GaN (gallium mononitride), defect pair of F in an interstitial position and a Mg substitutional on Ga, charge -1, spin 1/2, about Cs symmetry, nucleus: Mg with 1 F at 1.85 Å and 3 N at 2.00 to 2.04 Å, part of the defect, 2.88 Å from the atom with the most spin
functional: hybrid DFT (HSE06)
remark: the isotropic part lacks core polarization
²⁵Mg HFC principal component Aii (smallest in magnitude): 0.90 MHz
²⁵Mg HFC principal component Aii (middle in magnitude): 1.50 MHz
magnesium-25 hyperfine interaction along the principal axis of strongest coupling: 1.54 MHz